Ti₄NiPd in P4/mmm | DFT (PBEsol) | softest optical mode frequency at q = 0 (negative if unstable): 111.2 cm-1
Nb₄Ni₄SiGe₃ in I4mm, +1.5% uniaxial strain along [110], other dimensions held | DFT (r2SCAN) | softest optical mode frequency at q = 0 (negative if unstable): 103.4 cm-1
InAl₂N₃ in P3m1, -1% uniaxial strain along [0001] | DFT (r2SCAN) | softest optical mode frequency at q = 0 (negative if unstable): 111.7 cm-1 | average κ_L at 300 K: 82.77 W/m-K | basal-plane (⊥ c) lattice thermal conductivity at T = 300 K: 102.3 W/m-K | lattice thermal conductivity κ_L along c at 300 K: 43.75 W/m-K | mean κ_lat of the monoisotopic crystal at T = 300 K: 83.29 W/m-K
NaMgHgSb in F4̄3m | DFT (PBEsol) | softest optical mode frequency at q = 0 (negative if unstable): 64.09 cm-1 | average κ_L at 300 K: 0.685 W/m-K | mean κ_lat of the monoisotopic crystal at T = 300 K: 0.687 W/m-K
TiSeTe in P3m1 | r²SCAN+rVV10 | softest optical mode frequency at q = 0 (negative if unstable): 107.7 cm-1
Pt2Pd3 in I4/mmm, +1.5% biaxial strain in the (110) plane, other dimensions held | SevenNet-l3i5 (machine-learned potential) | softest optical mode frequency at q = 0 (negative if unstable): 54.46 cm-1
NbMoSi₄C₆ in P3m1 | DFT (r2SCAN) | softest optical mode frequency at q = 0 (negative if unstable): 66.59 cm-1
Sr4SnSe5 in R-3m | PET-MAD-S 1.6 (machine-learned potential) | softest optical mode frequency at q = 0 (negative if unstable): 27.99 cm-1
Cd₂Mg₂S₃Se in Amm2 | DFT (PBEsol) | softest optical mode frequency at q = 0 (negative if unstable): 38.63 cm-1 | average ε_∞: 5.299 | average κ_L at 300 K: 7.307 W/m-K | mean κ_lat of the monoisotopic crystal at T = 300 K: 7.517 W/m-K | zero-frequency electronic refractive index (directional average): 2.302
TiCrNiAl in F4̄3m, +2.4% uniaxial strain along [001], other dimensions held | hybrid DFT (HSE06) | softest optical mode frequency at q = 0 (negative if unstable): 133.5 cm-1
HfAgZnIn in P4mm | DFT (r2SCAN) | softest optical mode frequency at q = 0 (negative if unstable): 77.31 cm-1
BaMn₂P₂ in P3̄m1 | DFT (PBEsol) | softest optical mode frequency at q = 0 (negative if unstable): 109.3 cm-1
La₂Rh₂Ag in P2/m, -1.2% biaxial strain in the (001) plane | DFT (PBEsol) (remark: doubtful: it relaxed to a cell whose proportions differ from the given one's by over 8%) | softest optical mode frequency at q = 0 (negative if unstable): 48.20 cm-1
SrIn₅ in F4̄3m | DFT (PBEsol) | softest optical mode frequency at q = 0 (negative if unstable): 33.93 cm-1
WIn₂PO₈ in Cmmm | PET-MAD-S 1.6 (machine-learned potential) | softest optical mode frequency at q = 0 (negative if unstable): 104.6 cm-1
Ti₂Ge in P6₃/mmc, on the lattice of Ti2Sn | DFT (r2SCAN) | softest optical mode frequency at q = 0 (negative if unstable): 113.8 cm-1